Calculated properties

- NbMoCN [#160]: DFT-PBEsol second-order elastic constant C13 201.8 GPa, second-order elastic constant C33 420.2 GPa, second-order elastic constant C44 52.64 GPa, ν_H 0.369, polycrystalline longitudinal sound velocity 7.040 km s⁻¹, transverse elastic wave velocity in the polycrystal 3.206 km s⁻¹